Calculated properties

RPBE run on single Ir atom adsorbed on Rh(111) at a biaxial strain of −3% (remark: not checked against measurements; functionals disagree on its spin) finished: Ed (hopping, easiest direction) = 0.205 eV
r2SCAN run on a-Ga-Zn-O (cation ratio Ga:Zn = 1:1), O atom (bonded to 3 Ga; 3.54 Å from the defect) at interstitial H (charge -1; as a hydroxyl; nearest metals Ga at 2.4 Å, Zn at 2.4 Å, Ga at 2.7 Å, Ga at 2.8 Å and Ga at 2.8 Å) (remark: not checked against measurements; a learned potential made the glass; metals trap two of the electrons, and in HSE06 such forms are almost never as stable as charge +1; includes a lasting rearrangement of the glass; without the cell's charged background, about 0.2 eV higher per unit of positive charge; with the core hole its sign may differ) finished: O 1s binding energy shift in the initial-state approximation, relative to the O mean in the pristine film = -0.17 eV, O 1s binding energy shift in the initial-state approximation, relative to the same atom without the defect = 0.10 eV
r2SCAN molecular dynamics run on adsorbate-free Pt(111), one impact of a neutral 14.3 eV Xe atom, incident axis tilted 45° from the surface normal, two top-layer Pt atoms 1.61 and 1.20 Å off axis, slab T = 0 K, depth from the top host atom (+ below, − above) (remark: one trajectory, not a mean) finished: potential energy change ΔV at 90.1 fs along the trajectory = 3.35 eV, potential energy change ΔV at 104.3 fs along the trajectory = 4.68 eV, potential energy change ΔV at 128.4 fs along the trajectory = 3.22 eV, potential energy change ΔV at 186 fs along the trajectory = 3.06 eV, potential energy change ΔV at 242.2 fs along the trajectory = 3.64 eV, potential energy change ΔV at 279.9 fs along the trajectory = 3.02 eV
transition-state theory on optB88-vdW//r2SCAN+rVV10 (no better than guessing on published processes) run on bare TiN(100) versus amorphous SiO2 with 4.1 OH per nm², initial uptake of MoOCl4 after the inhibitor acetylacetone (enol) (100 Pa; a full layer wherever it stays), precursor at 10 Pa (remark: r2SCAN+rVV10 missed its lab check on sticking probabilities; first steps on ideal surfaces, not a film's selectivity; one patch of a glass that a learned potential made; the slab has a lower form; this approach missed its lab check on selectivity; uptake on TiN(100) may be too high) finished: decimal log of the ratio of uptake rates on TiN(100) and on SiO2 at 250 °C = 1.1, decimal log of the ratio of uptake rates on TiN(100) and on SiO2 at 400 °C = 1.9
r2SCAN ΔSCF run on amorphous In-Ga-Zn oxide (In:Ga:Zn = 1:1:2), In atom (neighbours O at 2.08, 2.11, 2.13, 2.17, 2.21 and 2.27 Å; nearest metal Ga at 2.89 Å), defect-free, quenched sample 1 (remark: not checked against measurements; a learned potential made the glass) finished: In 3d binding energy relative to the average for indium in the defect-free film = -0.61 eV
LDA on r2SCAN geometries run on cadmium selenide (P63mc, No. 186), intrinsic I1 fault on the (0001) plane finished: electron potential-energy step across the fault, towards the cation face = -0.019 eV
r2SCAN+rVV10 run on stepped 4H-SiC(0001) surface with bilayer steps, H-terminated except at the reaction site, reaction PH3(g) → PH2* + H* (dissociative adsorption; PH2 goes to the Si atom and H to the C atom) at an atom of a step's edge and a top atom bonded to it (bare C and bare Si), lateral cell area of 2.62 nm² finished: d(P–Si) at the TS (bond formed) = 2.31 Å, d(H–C) at the TS (bond formed) = 1.81 Å, R(P-H) in the transition-state geometry, bond broken = 1.57 Å, νi(TS), lower bound = 1050 cm⁻¹
transition-state theory on optB88-vdW//r2SCAN+rVV10 run on amorphous Al2O3 with 7.2 OH per 100 Å² of surface, reaction O-H* + MoCl5 → O-MoCl4* + HCl at a full inhibitor layer of ethanethiol (bound by EtSH + OH* → C2H5S* + H2O; 4.5 per nm²), A = 1.11 nm², P = 10 Pa (remark: not checked against measurements; an unconfirmed saddle; one patch of a glass that a learned potential made; the slab has a lower form; with estimated vibrations) finished: common logarithm of the forward reaction rate coefficient (per second, from the adsorbed state) at 400 °C = -3.3